DFT results

[HSEsol] PbSi₅C₆ (space group P3m1, trigonal), neutral Pb on the Si site (Pb_Si) (site 5 of 5), supercell size: 36 atoms: computed widest gap near the Fermi level = 1.005 eV, computed gap between filled and empty levels = 1.005 eV
[LAK] Mg₃Al₃InSc₂O₁₂ (space group Cm, monoclinic) (remark: doubtful: it includes the strain energy of another functional's geometry): energy of mixing from InAlMgO4 and ScAlMgO4 in the R3m structure = 9.000 meV/atom
[r2SCAN+D3(BJ)] SnNbS₃Se (space group Cm, monoclinic), Sb substitutional on S (Sb_S) (site 5 of 6), 1 of 18 replaced: substitution energy = 1.72 eV
[rev-vdW-DF2] PtHfS₂Te₂ (space group Pm, monoclinic): density of states within about 0.2 eV of the Fermi level = 0.108 states/eV per atom
[r²SCAN] IrCu2Al3 (space group Cmmm), (100) surface, 8.4 Å film: work function = 4.67 eV
[LDA] Pb₂SSe (space group P3m1, trigonal), (112̄0) surface, 10.4 Å thick: electron affinity = 4.36 eV
[PBE] LaIrSi-type PtBaAs, (001) surface, 13.6 Å thick: density of states within about 0.2 eV of the Fermi level = 0.453 states/eV per atom
[MACE-MPA-0+D3(BJ) (machine-learned potential)] ZnMgO₂ (space group P3m1, trigonal), (112̄0) surface, 6.5 Å thick: surface energy = 1.47 J/m²
[PBEsol] B2 ZnTi (space group Pm3̄m, cubic), neutral Ti on the Zn site (Ti_Zn), supercell size: 32 atoms (remark: doubtful: the moment doesn't fit the electron count, so bands are partly filled on this k-mesh): net spin moment of the cell = 1.335 μB, largest spin moment on one atom = 0.544 μB
[PBEsol] PbLi₃ (space group Fm3̄m, cubic), neutral Pb vacancy (V_Pb), supercell size: 32 atoms: mean outward shift of the defect site's first shell of neighbours = 0.029 Å, largest shift of a host atom = 0.208 Å
[r2SCAN+D4] Bi₄Se₃S₃ (space group P2/m, monoclinic): mean electron effective mass = 0.20 electron masses
[PBEsol+D3] InLiO₂ (space group P4/nmm, tetragonal), neutral Li on the In site (Li_In), (001) biaxial strain ε = +1.5% (indexed on the ordered crystal's axes), 32 atoms per cell, elemental reference states (remark: doubtful: it includes the strain energy of another functional's geometry): formation energy = 2.57 eV